Computed values

formula & space group & case & theory & net spin on all the Hf atoms [electrons] & net spin on all the Lu atoms [electrons] & net spin on all the Nb atoms [electrons] & net spin on all the O atoms [electrons] \\
\hline
monoclinic HfO2 & P21/c & Lu on Hf's site next to Nb on Hf's site, charge +1, spin 1/2, about C1 symmetry & r²SCAN on HSE06 geometries & -0.04 & 0.00 & 0.00 & 1.04 \\